Simulation summary

With r2SCAN+rVV10, we obtain for Lu2BiO2 (P-3m1) a volume per atom of 18 Å³ per atom.
With r2SCAN+rVV10, we obtain for the (113) SO2F2 surface (Fmm2) an E_surf of 0.2 J m⁻².
Calculations on beta-SeO2 with G0W0@r2SCAN (with r2SCAN's spin-orbit coupling added) yield a computed lowest direct G₀W₀ quasiparticle gap including SOC of 6.15 eV and a computed Eg,dir − Eg (G0W0+SOC) of 0.24 eV.
With DFT-HSE06, we obtain for ZnSiP2 (Pna21) a volume per atom of 19 Å³ per atom.
With r2SCAN+rVV10, we obtain for the (10-11) Ge4TeSe3 surface (R3m) (remark: may be polar) an E_surf of 0.3 J m⁻².
Calculations on Al4FeMn3 (P4/mmm) with DFT-r2SCAN yield a largest atomic magnetic moment of 3.15 μB, a volume magnetization μ0M of 0.06 T, a magnitude of the spin polarization at the Fermi level of 18 % and an energy gain of the FM state over the most stable alternative spin configuration of -40 meV per magnetic atom.
Calculations on NiYSi3 (Cmmm) with DFT-r2SCAN yield a total magnetic moment per atom of 0.0 μB per atom.
With DFT-r2SCAN, we obtain for delafossite YCuO2 (R-3m) a computed bandgap of 2.9 eV. Measurements on YCuO2 (phase not stated) find an optical gap of 3.5 eV.
Calculations on Ir4Zr2Li3Te12 (P2/m) with r2SCAN+D4 yield a volume per atom of 25 Å³ per atom.
With DFT-r2SCAN, we obtain for Al3Mo4B4 (Immm) a volume per atom of 11 Å³ per atom.
With DFT-r2SCAN, we obtain for the (0001) Hf8Pt2N7 surface (R3m) an energy of fluorine adsorption with the regularized-restored SCAN (r²SCAN) functional of -0.09 eV.
With DD-r2SCANH with spin-orbit coupling, we obtain for CuSr3AsTe2 (P63/mmc) a computed bandgap of 1.6 eV.
Calculations on ReN2H (P3m1) with r2SCAN+rVV10 yield a ρ of 10.09 g/cm^3, a signed distance to the hull of all other phases (positive above) of -91 meV/atom and an E_coh of 5.20 eV atom⁻¹.
Calculations on In2SeS2 (Cc) with r2SCAN+rVV10 yield a volume per atom of 26 Å³ per atom.
With HSEsol, we obtain for Sc3TlK2O6 (C2/m) a computed minimum direct band gap of 3.98 eV, a computed band gap with SOC of 3.49 eV, a ρ of 5.21 g/cm^3 and a signed distance to the hull of all other phases (positive above) of 54 meV/atom.
With r2SCAN+rVV10, we obtain for BiNa3Se4 (I-43m) a total magnetic moment per atom of 0.0 μB per atom.
With DFT-r2SCAN, we obtain for Ba4Hf4O13 (Immm) an EST(h⁺) of 0.57 eV, an ε_STH − ε_VBM of 1.55 eV and a STH level depth on oxygen of 1.55 eV.
Calculations on Y6MoO12 (R-3) with DFT-r2SCAN yield an E_f of -3.6 eV atom⁻¹.
Calculations on Ni2Ge (Pnma) with DFT-r2SCAN yield a shear modulus of 48 GPa and a modulus of elasticity of 133 GPa.
With DFT-HSE06, we obtain for MoSi2N4 (P63/mmc) a computed bandgap of 2.3 eV. When MoSi2N4 (P-6m2) is measured, the band gap is 1.94 eV (film, 2D layer grown by CVD).
With r2SCAN+rVV10, we obtain for Gd2NaO2 (I4/mmm) a total magnetic moment per atom of 0.0 μB per atom.
Calculations on the (10-1) VAl3O6 surface (P-1) with r2SCAN+U yield an E_surf of 1.8 J m⁻².
Calculations on Ru2Fe2ZrHfSi2 (P-4m2) with DFT-r2SCAN yield a ρ of 9.66 g/cm^3, a signed distance to the hull of all other phases (positive above) of 224 meV/atom and an E_coh of 5.94 eV atom⁻¹.
With HISS, we obtain for SiC (P21) a computed Eg (HISS) of 3.85 eV and a computed excess of the smallest direct bandgap over the fundamental bandgap at the HISS level of 0.14 eV. Experimentally, SiC (α (mainly 6H), P63mc) has a band gap of 2.86 eV (298 K).
With r2SCAN+rVV10, we obtain for the (102) Cu3PSe4 surface (I-42m) a work function φ of 5.5 eV.
Calculations on Sb32O47Te (P1) with r2SCANh yield a volume per atom of 18 Å³ per atom.
Calculations on pyrochlore Ru2Ca2O7 with r2SCAN+rVV10 yield an E_f of -2.0 eV atom⁻¹.
Calculations on Ca2Sr2Ba2KH5S4 (Ccce) with DFT-r2SCAN yield an E_f of -1.5 eV atom⁻¹.
Calculations on SnRh2Sc (I4/mmm) with DFT-r2SCAN yield a computed bandgap of 0.0 eV.
Calculations on the (001) Ir3MgGe2 surface (Pnma) with DFT-r2SCAN (remark: on (001), O next to Ge and Mg, H to Ir) yield a final-state energy for H2O dissociation onto adjacent sites (r2SCAN) of -0.91 eV.
With r2SCAN+rVV10, we obtain for PbP3 (R-3m) a ρ of 5.40 g/cm^3, a signed distance to the hull of all other phases (positive above) of 44 meV/atom, an E_coh of 3.43 eV atom⁻¹ and a Fermi-level density of states of 0.25 per eV per atom.
With DFT-r2SCAN, we obtain for Ba4Sb6O19 (I23) (face: (1 0 0)) a surface energy of the most stable (100) termination of 0.73 J m⁻².